Calculated properties

Pb₂Cu₃PdO₇ (P2/m) by DFT (r2SCAN) => rigidity modulus 37 GPa, Young's modulus 101 GPa
Si3As4 (C2/m), temperature: 300 by Boltzmann equation in PET-MAD, on a structure that the potential relaxed and DFT didn't => average lattice thermal conductivity at 300 K from the Boltzmann transport equation with a machine-learned potential 16.00 W/m·K, largest eigenvalue of the κ_l tensor at 300 K (MLIP + BTE) 33.03 W/m·K, lowest directional lattice thermal conductivity at 300 K from the Boltzmann transport equation with a machine-learning interatomic potential 3.89 W/m·K, MLIP-based Boltzmann-transport lattice thermal conductivity anisotropy (highest/lowest direction) at 300 K 8.49, average lattice thermal conductivity without isotope scattering at 300 K from the Boltzmann transport equation with a machine-learned interatomic potential 16.07 W/m·K, mean ratio of phonon linewidth to phonon frequency at 300 K from the Boltzmann equation with MLIP force constants 0.52 %